First-principles data

cleavage of the PH<sub>2</sub>–F bond in gas-phase PH<sub>2</sub>F was studied in CCSD(T)//ωB97X-D3(BJ) (remark: not checked against measurements), where its BDE at 0 K equals 4.71 eV. Within r2SCAN ΔSCF, the As<sub>Si</sub>-Zr<sub>Si</sub> associate in α-quartz SiO<sub>2</sub> (P3<sub>2</sub>21, trigonal) (charge +1, atom: O with 1 As at 1.66 Å and 1 Zr at 2.02 Å, 1.7 Å from the defect) (remark: such values missed their lab check) is found to have a binding-energy shift of the O 1s photoemission peak from its position in the defect-free material of 1.20 eV, an initial-state term of ΔE<sub>B</sub>(O 1s) (defective minus perfect crystal) of 2.05 eV and a ΔE<sub>B</sub>(O 1s) due to final-state effects (vs. the pristine host) of -0.85 eV. Within r2SCAN+rVV10, Er-doped wurtzite AlN with Er on 25% of cation sites (fully relaxed, single Al<sub>36</sub>Er<sub>12</sub>N<sub>48</sub> SQS) is found to have a (Z*<sub>11</sub> + Z*<sub>22</sub>)/2 of Al, mean, with axis 3 along c of 2.61 e, an average Born effective charge of Al along the c axis of 2.71 e, a (Z*<sub>11</sub> + Z*<sub>22</sub>)/2 of Er, mean, with axis 3 along c of 3.01 e, an average Born effective charge of Er along the c axis of 3.28 e, a (Z*<sub>11</sub> + Z*<sub>22</sub>)/2 of N, mean, with axis 3 along c of -2.71 e and an average Born effective charge of N along the c axis of -2.85 e. vacancy-compensated Ge-doped rocksalt Al<sub>0.67</sub>Sc<sub>0.33</sub>N (Ge on 12.5% and vacancies on 4.17% of all cation sites) (fully relaxed, single Al<sub>24</sub>Sc<sub>16</sub>Ge<sub>6</sub>N<sub>48</sub> SQS) was studied in DFT (r2SCAN) (remark: the same calculation in r2SCAN+rVV10 missed its lab check), where its energy relative to the wurtzite phase equals 173.5 meV per formula unit.